Simulation summary

ordered Si<sub>0.25</sub>Ge<sub>0.75</sub> (space group R3m), (11-20) slab, 8.0 Å slab, dangling bonds saturated with H by GGA-PBE → surface formation energy with respect to the bulk and H<sub>2</sub> molecules 0.293 J/m2